[DFT-PBEsol] InGa2PAs2 in I-4m2: volume = 23 Å³ per atom
[LAK] ordered W0.5Mo0.5S2 in R3m, No. 160 (remark: doubtful: it includes the strain energy of another functional's geometry): energy of formation = -0.9 eV per atom
[DFT-PBEsol] rock-salt MgS in Fm-3m: shear modulus (Hill average) = 54.91 GPa, Young's modulus (Hill average) = 133.6 GPa, elastic constant C11 = 153.0 GPa, elastic constant C12 = 41.11 GPa, elastic constant C44 = 54.22 GPa
[GFN1-xTB (tight binding)] Ti2SnMoS8 in C2/m, No. 12, strained +1.8% in shear between [010] and [100]: calculated band gap = 0.0 eV
[MACE-MPA-0 (machine-learned potential)] ZrSiC2 in P63mc, No. 186: energy of formation = 0.1 eV per atom
[DFT-PBEsol] NdPd2Si2 in I4/mmm, No. 139, +2.4% isotropic strain within the (001) plane (remark: doubtful: the run may have ended in a false, metastable or unconverged electronic or spin state): density of states within about 0.2 eV of the Fermi level = 3.395 states/eV per atom, spin polarisation near the Fermi level = 83.11 %, largest spin moment on one atom = 3.020 μB, energy relative to the unstrained cell = 52.81 meV/atom
[optB88-vdW] ScInSi2O7 in C2, No. 5 (remark: doubtful: it includes the strain energy of another functional's geometry): energy of formation = -3.0 eV per atom
[DFT-PBEsol] ordered In0.5Ga0.5N in P-4m2, No. 115, [100] axis strained uniaxially by -1%: volume = 13 Å³ per atom
[DFT-PBE] Hf2TiMoO8 in P2/m, No. 10: energy of formation = -2.9 eV per atom
[DFT-PBEsol] ordered GeSe0.5Te0.5 in Cm, No. 8, Cm-type order, 56% pairs of dissimilar atoms: energy relative to the Cm order with 39% unlike pairs = -0.206 meV/atom
[DFT (r2SCAN)] Ag9In2Sn in P2/m: volume = 19 Å³ per atom
[DFT (r2SCAN)] KLaTa2O6 in P4/mmm, No. 123: density of states within about 0.2 eV of the Fermi level = 0.267 states/eV per atom
[HSE06@PBE] Hf2ZrSSe5 in P3m1, No. 156, +1.5% isotropic strain within the (0001) plane: calculated smallest direct gap = 1.886 eV
[DFT-PBE] CoNiSi4 in P4/mmm, No. 123, -3.6% isotropic strain within the (001) plane: volume = 13 Å³ per atom
[vdW-DF-C09] MnFe2Pd3Ni6 in Pmm2, No. 25: net moment = 1.2 μB per atom
[MACE-MPA-0 (machine-learned potential)] NbNi4 in I4/m, No. 87: bulk modulus = 208 GPa
[PBEsol+D3(BJ)] Ga6P5As in Pmm2, No. 25, +0.8% isotropic strain within the (100) plane: energy relative to the unstrained cell = 1.404 meV/atom, mean in-plane stress, positive in tension = 1.434 GPa
[EAM (force field)] TiTaMo2 in Imm2, No. 44, +3% isotropic strain within the (100) plane: energy relative to the unstrained cell = 24.65 meV/atom, mean in-plane stress, positive in tension = 7.729 GPa
[rev-vdW-DF2] SnZr2WSe8 in P3m1, No. 156: density = 6.408 g/cm³, mean distance to the nearest neighbour = 2.669 Å, lattice constant a = 3.695 Å, lattice constant c = 24.47 Å, mean distance from the Se site to its 3 nearest neighbours = 2.670 Å
[DFT (LDA)] MnCuP in Pnma, No. 62: volume = 11 Å³ per atom
[rev-vdW-DF2] AlB4N4Sb in Cm, No. 8: volume = 14 Å³ per atom
[Stillinger-Weber (force field)] Cd2HgZnS4 in P3m1, No. 156: shear modulus (Hill average) = 35.66 GPa, Young's modulus (Hill average) = 92.09 GPa, elastic constant C11 = 124.6 GPa, elastic constant C12 = 48.72 GPa, elastic constant C13 = 46.29 GPa, elastic constant C33 = 129.7 GPa
[HSE06@PBE] SnSO4, sheet, +1% biaxial strain in its plane: calculated band gap = 5.5 eV
[DFT-PBE] ScB5N6 in P3m1, No. 156, in the unit cell of AlB5N6 (remark: doubtful): density of states within about 0.4 eV of the Fermi level = 0.103 states/eV per atom